First-principles data

CsKUBr6 (F-43m, no. 216) / PBEsol+U+SOC (remark: doubtful: it includes the strain energy of another functional's geometry) / energy of mixing ΔE_mix (reference states: Cs2UBr6 and K2UBr6, both in space group Fm-3m) 1.298 meV atom⁻¹